Computed values

With r2SCAN+SOC, we obtain for Ru7Sn3 (C2/m) a density of states within about 0.2 eV of the Fermi level of 1.058 states/eV per atom.

Calculations on CdHg2Te3 (F222) with HSE06 hybrid DFT yield a density of states within about 0.2 eV of the Fermi level of 0.348 states/eV per atom.

Calculations on CoCu5 (P2/m) with PBEsol+SOC yield a density of states within about 0.2 eV of the Fermi level of 0.551 states/eV per atom, a largest spin moment on one atom of 1.308 μB and a largest orbital moment on one atom, in size of 0.085 μB.

Calculations on Co6SiSb (P4/mmm) with HSE06 hybrid DFT (remark: doubtful) yield a density of states within about 0.2 eV of the Fermi level of 0.269 states/eV per atom, a spin polarisation near the Fermi level of 3.21 % and a largest spin moment on one atom of 1.991 μB.

With TM, we obtain for Sb2Al2NAs3 (P-4m2) a density of states within about 0.2 eV of the Fermi level of 0.394 states/eV per atom.

With WC, we obtain for ZnSiAs2 (I-42d) (on the lattice of SnSiAs2) a density of states within about 0.2 eV of the Fermi level of 0.245 states/eV per atom.

With LAK, we obtain for NbCo2Ag (Fm-3m) a density of states within about 0.2 eV of the Fermi level of 0.430 states/eV per atom and a mean Fermi velocity of 2.738 10⁵ m/s.

With r2SCAN meta-GGA, we obtain for AgCuPS4 (I-4) (+1.5% biaxial strain in the (001) plane) (remark: doubtful: the average over energy may be far from the value at the Fermi level itself, and can even change the other way) a density of states within about 0.2 eV of the Fermi level of 0.611 states/eV per atom.

Calculations on TiNi2Pt (P4/mmm) (-3% (001) biaxial strain) with N12 (remark: doubtful: the average over energy may be far from the value at the Fermi level itself, and can even change the other way) yield a density of states within about 0.2 eV of the Fermi level of 0.315 states/eV per atom.

With r2SCAN+rVV10, we obtain for TiNi2Si6 (P-3m1) (-2% (0001) biaxial strain) a density of states within about 0.2 eV of the Fermi level of 0.342 states/eV per atom.

With DFT (PBEsol), we obtain for TaAgCu (P4/nmm) (-1.5% [100] uniaxial strain) a density of states within about 0.2 eV of the Fermi level of 0.402 states/eV per atom, an energy relative to the unstrained cell of 2.157 meV/atom and a uniaxial stress, positive in tension of -3.152 GPa.

With DFT (PBEsol), we obtain for Sc5Co (C2/m) (-0.5% (001) biaxial strain) a density of states within about 0.2 eV of the Fermi level of 1.315 states/eV per atom, an energy relative to the unstrained cell of 0.531 meV/atom and a mean in-plane stress, positive in tension of -0.684 GPa.

Calculations on Cd3SeTe2 (I4/mmm) (at 3 GPa) with r2SCAN+rVV10 yield a density of states within about 0.2 eV of the Fermi level of 0.292 states/eV per atom.

With HSE06 hybrid DFT, we obtain for W2AlC (P6_3/mmc) a density of states within about 0.2 eV of the Fermi level of 0.400 states/eV per atom, a shear modulus (Hill average) of 131.1 GPa, a Young's modulus (Hill average) of 331.1 GPa, an elastic constant C11 of 386.2 GPa, an elastic constant C12 of 112.5 GPa and an elastic constant C13 of 175.1 GPa.

With optB86b-vdW+SOC, we obtain for BaCeCo2O6 (P4/mmm) a density of states within about 0.2 eV of the Fermi level of 0.927 states/eV per atom and a largest orbital moment on one atom, in size of 0.084 μB.

Calculations on ordered In2SSe0.5Te1.5 (Imm2) (with the lattice vectors of Sb4S2SeTe3) with DFT (PBEsol) yield a density of states within about 0.2 eV of the Fermi level of 0.539 states/eV per atom.